amorphous MoO3 with 4.1 OH per nm² (a model of molybdenum's native oxide) versus amorphous SiO2 with 4.1 OH per nm², initial uptake of HfCl4 after the inhibitor trimethoxy(propyl)silane (100 Pa; a layer with a one-molecule gap in each cell wherever it stays), precursor at 10 Pa by transition-state theory on r2SCAN+rVV10 (no better than guessing on published processes) (remark: this method missed its lab check on sticking probabilities; first steps on ideal surfaces, not a film's selectivity; one patch of a glass that a learned potential made; the slab has a lower form; this approach missed its lab check on selectivity; uptake on oxidised Mo is rough) → log₁₀ of the uptake selectivity ratio, oxidized Mo over SiO2, at 150 °C 0.0, log₁₀ of the uptake selectivity ratio, oxidized Mo over SiO2, at 250 °C -0.1, log₁₀ of the uptake selectivity ratio, oxidized Mo over SiO2, at 350 °C -0.2